Simulation summary

Q: What does r2SCAN+rVV10 give for an isolated slab of 6 cation layers cleaved from bulk rutile GeO2 (P42/mnm) along the (101) plane (2×1 (46 Å²), 2×[O ⟶ 2 F] on each face) (remark: not checked against measurements)?
A: The mean bond length of O bound to 3 cations (at the surface) is 1.91 Å and the mean Bader charge of O bound to 3 cations (at the surface) is -1.28 e.